Computed values

We ran strained cells' stresses (r2SCAN) on triclinic Cu₂InAlSeS₃ (space group P1, #1) and found that its longitudinal modulus used as AMSET input is 117 GPa.
We ran strained cells' stresses (r2SCAN+rVV10) on YCu2ScTe4 (space group P2/m) and found that its longitudinal modulus used as AMSET input is 84 GPa.
We ran strained cells' stresses (r2SCAN) on orthorhombic CsSO₂F (cesium fluorosulfinate) (space group Pnma, #62) and found that its longitudinal modulus used as AMSET input is 24 GPa.
When orthorhombic Mg₂VN₃ (space group Cmc2₁, #36) is calculated with strained cells' stresses (r2SCAN+rVV10), the longitudinal modulus used as AMSET input is 208 GPa.
We ran strained cells' stresses (r2SCAN+rVV10) on rhombohedral Pb₃CdSe₄ (space group R3̄m, #166) and found that its longitudinal modulus used as AMSET input is 92 GPa.
When Sc4SeS5 (space group Cm) (temperature: 600, bands: hse06, carriers: electrons, doping: 19) is calculated with strained cells' stresses (r2SCAN), the longitudinal modulus used as AMSET input is 116 GPa.
We ran strained cells' stresses (r2SCAN+rVV10) on triclinic Cu₂InAlSe₂S₂ (space group P1, #1) and found that its longitudinal modulus used as AMSET input is 114 GPa.
We ran strained cells' stresses (r2SCAN) on half-Heusler TiPdSn (space group F4̄3m, #216) and found that its longitudinal modulus used as AMSET input is 202 GPa.
We ran strained cells' stresses (r2SCAN) on orthorhombic Ca₃SnF₂ (space group Cmcm, #63) and found that its longitudinal modulus used as AMSET input is 83 GPa.